Computed values

Calculations on a surface Y atom (bonded to 4 O and 2 F; 1.0 Å below the surface's top heavy atom; one of 3 alike) of fluorinated bixbyite Y2O3(111) with a bridging fluorine density of 3.1 × 10¹⁴ cm⁻² with r2SCAN on r2SCAN+rVV10 geometries yield a Bader charge of Y (ground state) of 2.25 e and a Bader charge of Y (with the core hole, counting its charge) of 2.57 e.